First-principles data

YIr4Ga6, (001)-oriented slab, film thickness ~9 Å, plane indexed on the ordered lattice by r2SCAN meta-GGA → work function 4.73 eV
BaMgGa3, (100) film, about 14 Å thick, with Sn for the outermost Ga by GGA-PBEsol → work function 3.70 eV